Calculated properties

Compound & Space group & Case & Theory & Remark & Result \\
\hline
hexagonal SnZnS$_2$ & P-6m2 & at the lattice parameters of PbZnS$_2$ & HSE06@PBE & - & computed min. direct gap 1.976 eV \\
Cs4BiTaCl12 & P-3m1 & - & PBE & - & m$_h$* (harmonic average over directions) 3.152 m_0 \\
trigonal ordered NbS$_{1.25}$Se$_{0.75}$ & P3m1 & +2% biaxial strain parallel to (0001) & r²SCAN & doubtful & density of states within about 0.4 eV of the Fermi energy 0.690 states/eV per atom \\
orthorhombic KNaNiF$_4$ & Fmm2 & at 5 GPa & LDA & - & highest spin moment of any atom 1.499 μ_B \\
orthorhombic LiAgS$_2$ & Pnnm & uniaxial strain ε = +0.75% along [001] & PBEsol & - & computed min. direct gap 0.799 eV \\
Zn4Te3S & P-43m & - & PBE & - & computed band gap 1.1 eV \\
tetragonal ordered Cd$_{0.8}$Hg$_{0.2}$Se & I-4m2 & +1% biaxial strain parallel to (100) & LDA & - & V/N 28 A^3/atom \\
TaSi2C3 & P3m1 & - & LDA & - & density of states within about 0.2 eV of the Fermi energy 0.329 states/eV per atom \\
tetragonal PtNiSi$_2$ & P4mm & uniaxial strain ε = +3% along [100] & PBEsol & - & V/N 13 A^3/atom \\
rhombohedral CdTi$_2$SnO$_6$ & R3 & - & PBEsol & - & V/N 12 A^3/atom \\
ferroelectric sodium nitrite & - & uniaxial strain ε = -1% along [010] & PBE & - & conduction-band effective mass 3.03 m_0 \\
monoclinic MnSnTa$_2$O$_8$ & C2/m & AFM stacking of FM (010) layers & vdW-DF-cx & - & highest spin moment of any atom 4.487 μ_B; energy relative to the FM-initialized state -9.02 meV per Mn atom \\
InGa3N4 & Pc & - & PBE & - & conduction-band effective mass 0.11 m_0 \\
filled skutterudite EuPt$_4$Ge$_{12}$ & - & - & PBE+U & - & E$_f$ -0.4 eV atom⁻¹ \\
cadmium(II) telluride & - & uniaxial strain ε = -2.4% along [111] & PET-OMAD-S (machine-learned potential) & - & total energy per atom referenced to zero strain 3.111 meV atom⁻¹; uniaxial stress (tension positive) -1.195 GPa \\
monoclinic Al$_3$P$_2$As & Cc & - & RPBE & doubtful: it includes the strain energy of another functional's geometry & total-energy difference E − E(ordered Imm2) -0.383 meV atom⁻¹ \\